compound	space group	method	V/N [Å³/atom]
ScPd2	Fddd, #70	r²SCAN	16.6